Calculated properties

optPBE-vdW gives Nb substituting for Cr in V7Cr in I4/mmm (1 in 4) a DOS near E_F (about ±0.4 eV) of 1.565 states/eV per atom.